DFT results

With hybrid DFT (HSE06), we obtain for a sodium dopant on a calcium site in CaIrInGa2Al (space group Pmma) (1/4 substitution) a density of states within about 0.4 eV of the Fermi energy of 0.248 states/eV per atom. With hybrid DFT (HSE06), we obtain for a neutral vacant silver site (site 1 of 3) in Ba5Ag3 (space group Fmmm) (32-atom simulation cell) a density of states within about 0.4 eV of the Fermi energy of 0.838 states/eV per atom. With r2SCAN+rVV10, we obtain for La2Pd3NiGa2 (space group P3m1) a density of states within about 0.4 eV of the Fermi energy of 0.563 states/eV per atom. With HISS, we obtain for a cadmium dopant on a tin site in Y5Ga2Sn (space group Fmmm) (1/4 substitution) a density of states within about 0.4 eV of the Fermi energy of 0.640 states/eV per atom. With DFT-PBEsol, we obtain for a neutral Y vacancy in Y6ZrO12 (space group R-3) (38-atom cell) a density of states within about 0.4 eV of the Fermi energy of 0.673 states/eV per atom. With DFT (r2SCAN), we obtain for Ba substituting for Sr (site 1 of 3) in Sr7Au3 (space group P63mc) (7.14% Ba) a density of states within about 0.4 eV of the Fermi energy of 0.807 states/eV per atom. Calculations on a neutral tantalum-on-niobium antisite defect in Ta4Nb (space group I4/m) (25-atom simulation cell) with HSE12s yield a density of states within about 0.4 eV of the Fermi energy of 1.131 states/eV per atom. With rMS-RPBEl, we obtain for PtPdAg14 (space group Amm2) a density of states within about 0.4 eV of the Fermi energy of 0.318 states/eV per atom. With DFT (r2SCAN), we obtain for a copper dopant on a nickel site (site 1 of 2) in RhNi3Al4 (space group P4/mmm) (1/12 substitution) a density of states within about 0.4 eV of the Fermi energy of 0.438 states/eV per atom. Calculations on an iron dopant on a cobalt site in CoNiSi4 (space group Pmmn) (1/4 substitution) with DFT-PBEsol yield a density of states within about 0.4 eV of the Fermi energy of 0.241 states/eV per atom. Calculations on Tl2CuNiF6 (space group P4/mmm) with DFT (r2SCAN) (remark: not the ground state) yield a density of states within about 0.4 eV of the Fermi energy of 0.168 states/eV per atom, a degree of spin polarisation around EF of -94.06 % and a largest on-site spin moment of 1.782 μB. With DFT (LDA), we obtain for a neutral vacant iridium site (8-fold site) in Ir3InAl2 (space group P4/mmm) (24-atom simulation cell) a density of states within about 0.4 eV of the Fermi energy of 0.284 states/eV per atom. Calculations on Zn substituting for Al (next to 4 Al, 2 Ir and 6 Pt) in IrPt2Al3 (space group Fmmm) (1 in 12) with hybrid DFT (HSE06) yield a density of states within about 0.4 eV of the Fermi energy of 0.175 states/eV per atom. Calculations on BaPtGe3 (space group I4mm) with DFT (r2SCAN) yield a density of states within about 0.4 eV of the Fermi energy of 0.326 states/eV per atom. Calculations on a lanthanum dopant on a scandium site in ScZrRuCo (space group P4mm) (1/8 substitution) with DFT-PBEsol yield a density of states within about 0.4 eV of the Fermi energy of 0.544 states/eV per atom, a total magnetization of the cell of 0.000 μB and a largest on-site spin moment of 0.000 μB. With DFT (r2SCAN), we obtain for Fe substituting for Pt (next to 2 In and 10 Pt) in Pt5In (space group P-62m) (1 in 30) a density of states within about 0.4 eV of the Fermi energy of 0.863 states/eV per atom, a degree of spin polarisation around EF of -8.20 %, a total magnetization of the cell of 5.955 μB and a largest on-site spin moment of 3.570 μB. Calculations on V2NbMoTe8 (space group Pmm2) with DFT (LDA) yield a density of states within about 0.4 eV of the Fermi energy of 0.605 states/eV per atom, a degree of spin polarisation around EF of -8.43 % and a largest on-site spin moment of 1.043 μB. Calculations on Nb4VRu3 (space group Cmmm) with MS-PBEl yield a density of states within about 0.4 eV of the Fermi energy of 0.791 states/eV per atom. With HISS, we obtain for Rh5Sn7 (space group I4mm) a density of states within about 0.4 eV of the Fermi energy of 0.289 states/eV per atom. With DFT (r2SCAN), we obtain for a neutral palladium-on-nickel antisite defect (next to 3 Co and 9 Ni) in Co2PdNi6 (space group C2/m) (36-atom simulation cell) a density of states within about 0.4 eV of the Fermi energy of 1.021 states/eV per atom, a degree of spin polarisation around EF of -73.05 %, a total magnetization of the cell of 33.83 μB and a largest on-site spin moment of 2.047 μB. Calculations on a neutral Sb vacancy (site 2 of 2) in La5PSb4 (space group I4/mmm) (30-atom cell) with MVS yield a density of states within about 0.4 eV of the Fermi energy of 0.261 states/eV per atom. Calculations on a neutral vacant palladium site (site 3 of 7) in Pd13Sn2 (space group P-1) (30-atom simulation cell) with hybrid DFT (HSE06) yield a density of states within about 0.4 eV of the Fermi energy of 0.600 states/eV per atom. Calculations on a neutral vacant hafnium site (site 4 of 4) in Hf7ZrN8 (space group P-1) (32-atom simulation cell) with r2SCAN+D3(BJ)-ATM yield a density of states within about 0.4 eV of the Fermi energy of 0.241 states/eV per atom. Calculations on a neutral vacant tantalum site (site 3 of 7) in Ta13Nb3 (space group Amm2) (32-atom simulation cell) with revTPSS (remark: doubtful) yield a density of states within about 0.4 eV of the Fermi energy of 1.217 states/eV per atom.